DFT results

Te1 Zn1 [F-43m] by GGA-PBEsol → Hill-averaged Poisson ratio 0.299, longitudinal sound velocity v_l (polycrystalline) 3.828 km/s, isotropic aggregate V_S 2.050 km/s, Debye temperature derived from elastic moduli 224.8 K [expt.: Poisson's ratio = 0.3, longitudinal speed of sound = 3.8 km/s (298 K), Debye temperature = 225 K (cubic, single crystal)]
Co2ZrSi2 [I4/mmm], at 20 GPa by LDA → calculated bandgap energy 0.00 eV
antifluorite Rb2S [Fm-3m], at 2 GPa by GGA-PBEsol → Hill-averaged Poisson ratio 0.360, longitudinal sound velocity v_l (polycrystalline) 3.357 km/s, isotropic aggregate V_S 1.571 km/s, Debye temperature derived from elastic moduli 162.0 K
rock-salt NaCl [Fm-3m], at 8 GPa by SCAN → hole conductivity effective mass (directional harmonic mean) 1.083 m0
Hf1 N2 Sc1 [P4/mmm] by GGA-PBEsol → compression modulus 257 GPa
rhombohedral KNbO3 [R3m] by HSE06@PBE → calculated bandgap energy 4.00 eV
Ge2 Si1 [I4_1/amd] by PET-OMAD-S (machine-learned potential) → volume per atom 21.7 Å³ per atom
Cl4 Li3 Na1 [Pm-3m] by GGA-PBE → ΔE_f -1.82 eV/atom